[DFT-PBEsol] Bi2InLa (P6/mmm, #191): E_f = -0.55 eV atom⁻¹
[DFT-HSE06] Pt2Se3 (Cmcm) (remark: doubtful: it includes the strain energy of another functional's geometry): E_f = -0.36 eV atom⁻¹
[N12] NaHSe (Ama2, #40) (remark: doubtful: it includes the strain energy of another functional's geometry): E_f = -0.49 eV atom⁻¹; vs measured: NaHSe (II, R-3m): formation enthalpy -27.8 kcal/mol
[MACE-MPA-0+D3(BJ) (machine-learned potential)] BaTiAs2 (Cmcm): E_f = -0.89 eV atom⁻¹
[DFT-HSE06] BaCa2ScO4F (I4/mcm): E_f = -3.26 eV atom⁻¹
[HSE06+D3(BJ)] CdI2-type SiS2 (P-3m1, #164) (remark: doubtful: it includes the strain energy of another functional's geometry): E_f = -0.79 eV atom⁻¹; vs measured: SiS2 (Ibam): formation enthalpy -250.6 kJ/mol (298 K)
[DFT-r2SCAN] Ni3Co5Ir2 (P3m1, #156): E_f = 0.05 eV atom⁻¹
[DFT-HSE06] CsCaP (P4/nmm): E_f = -0.86 eV atom⁻¹
[DFT (LDA)] PtCeSi (P6_3/mmc, #194) (remark: doubtful: it includes the strain energy of another functional's geometry): E_f = -1.02 eV atom⁻¹
[DFT-r2SCAN] Co9WTa2 (R3m, #160): E_f = -0.02 eV atom⁻¹
[DFT-r2SCAN] La4AsTe3 (R-3m, #166): E_f = -1.88 eV atom⁻¹
[DFT-r2SCAN] YIn3Ge4O14 (R-3m): E_f = -2.13 eV atom⁻¹
[optB86b-vdW] Zr2S3Se (Cm, #8) (remark: doubtful: it includes the strain energy of another functional's geometry): E_f = -1.35 eV atom⁻¹
[MACE-MPA-0 (machine-learned potential)] TiGeO4 (I-4, #82): E_f = -2.48 eV atom⁻¹
[PET-OMat-S (machine-learned potential)] Sr2PdGa3 (Fmmm): E_f = -0.56 eV atom⁻¹
[DFT-HSE06] ZnAg2BaSb (Imm2, #44): E_f = -0.38 eV atom⁻¹
[r2SCAN+SOC] In2Ag3 (C2/m, #12) (remark: doubtful: it includes the strain energy of another functional's geometry): E_f = 0.03 eV atom⁻¹
[MS2] Pd5Ni5Nb2 (Pmmm, #47) (remark: doubtful: it includes the strain energy of another functional's geometry): E_f = -0.19 eV atom⁻¹
[DFT-HSE06] AuCuPS4 (I-4) (remark: doubtful: it includes the strain energy of another functional's geometry): E_f = -0.13 eV atom⁻¹
[rSCAN] IrMo4 (I4/m, #87) (remark: doubtful: it includes the strain energy of another functional's geometry): E_f = 0.06 eV atom⁻¹
[MACE-MPA-0 (machine-learned potential)] CdSe (P6_3/mmc, #194), initially C2/m (remark: doubtful: it includes the strain energy of another functional's geometry): E_f = -0.52 eV atom⁻¹; vs measured: CdSe (hexagonal, P63mc): formation enthalpy -136 kJ/mol
[PET-MAD-S 1.6 (machine-learned potential)] Be2PbMg2Te5 (R3m, #160): E_f = -0.58 eV atom⁻¹
[DFT-r2SCAN] Ge2Se5 (C2/m, #12): E_f = -0.04 eV atom⁻¹
[vdW-DF] Ni6AlTe2 (I4mm) (remark: doubtful: it includes the strain energy of another functional's geometry): E_f = -0.11 eV atom⁻¹
[WC] Ga3Al5Sb4As4 (Cm, #8) (remark: doubtful: it includes the strain energy of another functional's geometry): E_f = -0.08 eV atom⁻¹
[SevenNet-l3i5 (machine-learned potential)] CdNa2Br4 (Cmmm, #65): E_f = -1.37 eV atom⁻¹
[DFT-PBEsol] PtRh3V2 (Cmmm, #65): E_f = -0.43 eV atom⁻¹
[DFT-r2SCAN] IrPt6Ag3 (P3m1): E_f = 0.04 eV atom⁻¹
[PBEsol+SOC] FeSi-type ZrSb (remark: doubtful: it includes the strain energy of another functional's geometry): E_f = -0.80 eV atom⁻¹
[MACE-MPA-0 (machine-learned potential)] SnIn3Au2Ag10 (Pmmm, #47): E_f = -0.06 eV atom⁻¹
[DFT-PBEsol] Cd2Hg3S5 (R3m, #160): E_f = -0.35 eV atom⁻¹
[PBE+U] LuGd3Mn2Ga6 (C2/m): E_f = -0.45 eV atom⁻¹